Calculated properties

Within ωB97M-V//ωB97X-D3(BJ), gaseous Rh(vtms) (name: (vinyltrimethylsilane)rhodium) (remark: not checked against measurements) is found to have an adiabatic electron affinity (AEA) of 0.60 eV.
gaseous In(allyl)Me2 (name: (allyl)dimethylindium) was studied in PBE0-D3(BJ)//ωB97X-D3(BJ) (remark: not checked against measurements), where its adiabatic electron affinity (AEA) equals 0.51 eV and its vertical detachment energy (VDE) of the anion equals 1.17 eV.
gaseous BH(tBu)2 (name: bis(tert-butyl)borane) was studied in r2SCAN-D4//ωB97X-D3(BJ) (remark: not checked against measurements; more diffuse functions might bind the anion more; the ion is at best metastable), where its adiabatic electron affinity (AEA) equals -0.04 eV and its vertical detachment energy (VDE) of the anion equals 0.33 eV.
Within B2GP-PLYP-D3(BJ)//ωB97X-D3(BJ), gaseous BMe2(AsH3) (name: (arsine)dimethylboron) (remark: not checked against measurements; the neutral has a lower form; this method's vertical and adiabatic electronic energies are in an impossible order, so at least one is poor) is found to have an AEA (anion rearranges) of 3.40 eV.
Within r2SCAN-D4//ωB97X-D3(BJ), gaseous CuO (name: copper monoxide) is found to have an adiabatic electron affinity (AEA) of 1.75 eV.
gaseous Zr(SiMe3)(OMe)3 (name: trimethoxo(trimethylsilyl)zirconium) was studied in PBE0-D3(BJ)//ωB97X-D3(BJ) (remark: not checked against measurements; the ion is at best metastable; a dipole-bound anion wouldn't show in this basis), where its adiabatic electron affinity (AEA) equals -0.04 eV.
Within r2SCAN-D4//ωB97X-D3(BJ), gaseous RhCp(NCMe) (name: (acetonitrile)(cyclopentadienyl)rhodium) (remark: not checked against measurements; the ion may have a lower form) is found to have an adiabatic electron affinity (AEA) of 1.12 eV.
gaseous Pd(Me-amd) (name: (N,N'-dimethylacetamidinato)palladium) was studied in ωB97M-V//ωB97X-D3(BJ) (remark: not checked against measurements), where its AEA (anion rearranges) equals 1.21 eV.